Computed values

## orthorhombic NbCa2O4 (space group Pbam, no. 55)
r2SCAN with the gap of HSE06, with independent particles results
maximum principal long-wavelength index of refraction: 2.10
oscillator energy in the single-oscillator model of refractive index dispersion: 6.1 eV

## cubic NbBaO3 (110)
r2SCAN+rVV10 results
specific surface energy: 1.76 J m⁻²

## Sr2HoSbO6 (space group P21/c)
Boltzmann equation in r2SCAN results
relative coherence contribution to the lattice thermal conductivity at room temperature (BTE, r2SCAN): 11.00 %
lattice thermal conductivity anisotropy ratio κ_max/κ_min at room temperature (BTE, r2SCAN): 1.10
lattice contribution to the thermal conductivity along the least conducting axis at room temperature, calculated by solving the BTE with the r²SCAN functional: 3.38 W m-1 K-1
mean phonon Γ/ω at room temperature (r2SCAN BTE): 2.50 %
mean phonon thermal conductivity at room temperature calculated with the r2SCAN functional: 3.52 W m-1 K-1

## Sr5Nb2O10 (space group Cmc21)
r2SCANh, of the electrons alone, at long wavelengths results
optical birefringence: 0.050
refractive index (RI): 1.893

## orthorhombic GaNb5C2 (010) (space group Immm, no. 71)
r2SCAN results
work function Φ: 3.50 eV

## Co2CuGe2 (space group Pmma)
r2SCAN results
bandwidth of hyperbolic dispersion: 0.00 eV
chroma in the L*a*b* color space: 2
CIELAB lightness: 71
red–green coordinate a*: 2
CIE b*: 2
smallest eigenvalue of the plasma frequency tensor: 3.07 eV

## orthorhombic ordered Mg0.5Zn0.5Te0.5Se0.5 (space group Pca2_1, no. 29)
r2SCAN results
ρ: 4.46 g/cm3
decomposition energy (negative if stable): 32 meV/atom
crystal binding energy relative to isolated atoms: 2.98 eV atom⁻¹

## monoclinic ordered CdSnAs1.5P0.5 (space group C2, no. 5)
r2SCANh results
calculated minimum direct band gap: 0.59 eV
calculated band gap including spin-orbit coupling: 0.54 eV
ρ: 5.44 g/cm3
decomposition energy (negative if stable): 2 meV/atom

## trigonal Nd3N2 (10-13) (space group P-3m1, no. 164)
r2SCAN results
specific surface energy: 0.89 J m⁻²

## trigonal barium metatantalate (space group P-31m, no. 162), neutral point defect V_O
r2SCAN with the RPA's correction results
RPA-corrected E_f(VX) for the most electronegative element X: 6.22 eV

## tetragonal HgCu2SiTe4 (space group I-42m, no. 121)
HSE06+D3 results
calculated minimum direct band gap: 1.01 eV
calculated band gap including spin-orbit coupling: 0.72 eV
ρ: 6.73 g/cm3
decomposition energy (negative if stable): -16 meV/atom
expt.: density = 6.5416 g/cm³ (tetragonal, calculated from X-ray cell)

## Mg4ZnS5 (space group R3m)
r2SCAN+rVV10 results
ρ: 2.45 g/cm3
decomposition energy (negative if stable): 57 meV/atom
crystal binding energy relative to isolated atoms: 3.93 eV atom⁻¹